First-principles data

- amorphous InGaZnO$_4$ with a low mass density of 5.24 g cm⁻³, Zn atom (bonded to 4 O; 2.85 Å from the defect) at an O vacancy holding one H (charge -1; as H on metal; the missing O was bonded to 1 In, 1 Ga and 1 Zn; nearest metals Ga at 1.7 Å, Zn at 1.9 Å, Zn at 2.9 Å, In at 3.2 Å and In at 3.6 Å): DFT (r2SCAN) (remark: such values missed their lab check; a learned potential made the glass; it may ionize in a larger cell; metals trap two of the electrons, and in HSE06 such forms are almost never as stable as charge +1; the sign means little, as η is near 1) zinc-67 quadrupolar coupling C_Q -29.1 MHz, electric field gradient asymmetry parameter 0.96